With transition-state theory on r2SCAN+rVV10, we obtain for trimethoxy(propyl)silane adsorbed on TiN(111) with θ(O) = 1 at the next N sites and θ(H) = 1/3 on top of the O (0.93 nm² slab cell, gas phase at 10 Pa) (remark: not checked against measurements; includes a surface proton's move) a log10 of the equilibrium site occupancy (fraction of sites) by the intact molecule at 250 °C, neglecting reactions of -3.9.
With ωB97M-V//PBE0-D3(BJ), we obtain for the gas-phase reaction Ir(Me-amd)(cod) + H2 → IrH(cod) + HMe-amd (Me-amd: N,N'-dimethylacetamidinato, cod: 1,5-cyclooctadiene) (remark: not checked against measurements) a reaction enthalpy change, ΔH$_{rxn}$ (298 K) of 162.5 kJ mol⁻¹, a Δ$_r$G (298 K, 1 bar) of 142 kJ mol⁻¹, a Δ$_r$G (500 K, 1 bar) of 125 kJ mol⁻¹ and a Δ$_r$G (700 K, 1 bar) of 108 kJ mol⁻¹.
With rev-vdW-DF2, we obtain for CH$_3$N(CH)CH$_2$ on the mixed aluminum/iridium-terminated IrAl (110) surface a shortest C-Ir distance (adsorbate C, surface Ir) of 1.98 Å and a longest C–N bond in the adsorbed species of 1.48 Å.
With B3LYP-D4/C-PCM with no outer waters, we obtain for Fe(CN)(H$_2$O)$_5$²⁺ (aq) (octahedral, sextet, ligand bound by 1 C; ligand, in any protonation state: cyanide) a highest vibrational wavenumber in the harmonic approximation of 3805 cm^-1.
Calculations on gaseous Al(GeH3)Cl2 (name: dichloro(germyl)aluminium) with ωB97M-V//ωB97X-D3(BJ) (remark: not checked against measurements) yield a VIE of 10.35 eV, an IP_ad of 9.43 eV, an electron affinity (vertical) of 0.11 eV, an adiabatic electron affinity EA_ad of 1.18 eV and an anion VDE of 2.16 eV.
Calculations on Lu-doped wurtzite AlN with Lu on 33.3% of cation sites ((0001) film, biaxial strain ε = +1%, one Al$_{32}$Lu$_{16}$N$_{48}$ quasirandom cell, lowest-lying unconstrained +P to −P path found, 48 f.u.) with r2SCAN+rVV10 (remark: not checked against measurements) yield a switching barrier E$_b$ of 47.0 meV per formula unit.
Calculations on gaseous Ga(PH3)⁺ (singlet, cation of: (phosphine)gallium) with ωB97X-D3(BJ) yield a net Hirshfeld charge on the Ga atom of 0.66 e and a Hirshfeld charge on PH3 of 0.34 e.
Calculations on H$_2$O/F⁻ ligand exchange in water ([InF$_5$(H$_2$O)]²⁻ → [InF$_6$]³⁻) with PBE0-D3(BJ)/SMD//B3LYP-D4 with no outer waters (remark: the same calculation in ωB97M-V/SMD missed its lab check; the method's mean absolute error on like measurements is 8.8 log units) yield a decadic logarithm of the complexation constant at 25 °C of 7.4.